Computed values

Q: What does DFT (r2SCAN) give for LiRhBi (P6_3/mmc, no. 194)?
A: The formation energy is -0.30 eV/atom.

Task: estimate the DFT (r2SCAN) result for Ca2TaNbO4F2 (Ima2).
Answer: shear modulus 73 GPa and Young's modulus 187 GPa

Task: estimate the DFT (r2SCAN) result for W2MoAl2Si4 (C222, no. 21).
Answer: formation energy -0.33 eV/atom

Q: What does r2SCAN+rVV10 give for HgTiO3 (R-3)?
A: The density is 8.06 g/cm³ and the cohesive energy is 5.00 eV/atom.

Q: What does DFT (r2SCAN) give for La2Rh3Al9 (Cmcm)?
A: The shear modulus is 71 GPa and the Young's modulus is 176 GPa.

Q: What does DFT (r2SCAN) give for ZrRuTe (F-43m, no. 216)?
A: The calculated least direct gap is 1.46 eV.

Task: estimate the the bands' velocities (r2SCAN, with PBEsol's spin-orbit correction) result for LuScSbAs (R3m) (spin-orbit: if heavy).
Answer: plasma energy in r2SCAN 2.57 eV

Task: estimate the hybrid DFT (HSE06) result for SnGe2Si (I-42d, no. 122).
Answer: lattice thermal conductivity along a at 300 K by the Boltzmann equation in HSE06 31.46 W/(m K), lattice thermal conductivity along b at 300 K by the Boltzmann equation in HSE06 31.46 W/(m K), lattice thermal conductivity along c at 300 K by the Boltzmann equation in HSE06 27.20 W/(m K), free path beyond which half of the heat is carried at 300 K by the Boltzmann equation in HSE06 450.1 nm, mean lattice thermal conductivity with one isotope of each element at 300 K by the Boltzmann equation in HSE06 34.40 W/(m K) and share of the heat-carrying phonons' scattering that is by four-phonon collisions at 300 K by the Boltzmann equation in HSE06 8.0 %